orthorhombic tungsten trioxide (Pbcn), at p = 3 GPa / PBEsol (remark: without LO-TO splitting) / highest optical phonon frequency at Γ 1064 cm^-1